DFT results

According to r2SCAN, WTiSi2 in Pmm2 has a longest Ti bond length in the first coordination shell of 3.067 Å.
According to PBEsol, TiO2(B) in C2/m (+3% biaxial strain in the (001) plane) has a longest Ti bond length in the first coordination shell of 2.157 Å and an ε⊥ (normal to the (001) plane) of -2.071 %.
According to PBE, HfTi3Si4 in Pmmm has a longest Ti bond length in the first coordination shell of 2.949 Å.
At the PBE+D3(BJ) level, Ti2SiTe6 in C2/m (-1% biaxial strain in the (001) plane) shows a longest Ti bond length in the first coordination shell of 2.778 Å and an ε⊥ (normal to the (001) plane) of 0.767 %.
At the PBEsol level, ordered Hf0.25Ti0.75O2 in Cm, no. 8 (-1.2% equibiaxial strain in (001)) shows a longest Ti bond length in the first coordination shell of 2.122 Å and an ε⊥ (normal to the (001) plane) of 0.927 %.
According to PBEsol, HfTi2IrSi4 in Pm, no. 6 (-3% equibiaxial strain in (001)) has a longest Ti bond length in the first coordination shell of 2.778 Å and an ε⊥ (normal to the (001) plane) of 4.350 %.
According to PBE, Hf2ZrTiO8 in Pmm2 (at 10 GPa) has a longest Ti bond length in the first coordination shell of 1.984 Å and a ΔV/V0 of -5.161 %.
At the PBE level, Bi2TiFeO6 in Amm2, no. 38 (-1.5% equibiaxial strain in (001)) shows a longest Ti bond length in the first coordination shell of 1.895 Å and an ε⊥ (normal to the (001) plane) of 2.221 %.
At the PBE level, C54 TiSi2 (-1.6% equibiaxial strain in (010)) shows a longest Ti bond length in the first coordination shell of 2.790 Å and an ε⊥ (normal to the (010) plane) of 0.268 %.
According to PBEsol, TiSnS4 in Pc, no. 7 (+1.2% equibiaxial strain in (001)) has a longest Ti bond length in the first coordination shell of 2.745 Å and an ε⊥ (normal to the (001) plane) of -0.911 %.
At the PBEsol level, CaPbZrTiO6 in Pm, no. 6 (+1% equibiaxial strain in (010)) shows a longest Ti bond length in the first coordination shell of 2.010 Å and an ε⊥ (normal to the (010) plane) of -0.765 %.
According to PBEsol, Ti2SiGe in Pmmm (at 10 GPa) has a longest Ti bond length in the first coordination shell of 2.798 Å and a ΔV/V0 of -6.544 %.
At the r2SCAN level, TiMoVN3 in Imm2 (at 6 GPa) shows a longest Ti bond length in the first coordination shell of 2.099 Å and a ΔV/V0 of -1.825 %.
At the r2SCAN level, SbTiNbO6 in P-1, no. 2 (+1% equibiaxial strain in (001)) shows a longest Ti bond length in the first coordination shell of 2.221 Å and an ε⊥ (normal to the (001) plane) of -0.691 %.
At the PBEsol level, TiIr3O8 in Cmmm, no. 65 (uniaxial strain ε = -1% along [001]) shows a longest Ti bond length in the first coordination shell of 1.962 Å and an average transverse strain of 0.406 %.
According to PBEsol, TiTaC in Imma, no. 74 (+0.75% equibiaxial strain in (001)) has a longest Ti bond length in the first coordination shell of 2.133 Å and an ε⊥ (normal to the (001) plane) of -1.458 %.
According to r2SCAN+D3(BJ), TiF2Cl2 in Cmmm, no. 65 has a longest Ti bond length in the first coordination shell of 1.943 Å.
According to PBE, TiNb2N3 in C2/m, no. 12 (-1.2% equibiaxial strain in (001)) has a longest Ti bond length in the first coordination shell of 2.131 Å and an ε⊥ (normal to the (001) plane) of 1.198 %.
At the PBE level, TiVGe4 in F222, no. 22 shows a longest Ti bond length in the first coordination shell of 2.872 Å.
According to PBEsol, Ti3MoAl8 in Imm2 (+3% biaxial strain in the (001) plane) has a longest Ti bond length in the first coordination shell of 3.001 Å and an ε⊥ (normal to the (001) plane) of -2.457 %.
According to PBE, TiWSi4 in Amm2 (+0.8% biaxial strain in the (001) plane) has a longest Ti bond length in the first coordination shell of 2.708 Å and an ε⊥ (normal to the (001) plane) of -0.604 %.
At the r2SCAN level, Zr2Ti2NbN5 in C2/m (-1% biaxial strain in the (001) plane) shows a longest Ti bond length in the first coordination shell of 2.224 Å and an ε⊥ (normal to the (001) plane) of 0.683 %.
At the r2SCAN level, NbTi3Si2Ge2 in Pmmm, no. 47 (uniaxial strain ε = +2% along [001]) shows a longest Ti bond length in the first coordination shell of 2.989 Å and an average transverse strain of -0.832 %.
According to PBEsol, Zr4Ti3N7 in C2/m, no. 12 (-2% equibiaxial strain in (001)) has a longest Ti bond length in the first coordination shell of 2.197 Å and an ε⊥ (normal to the (001) plane) of 1.494 %.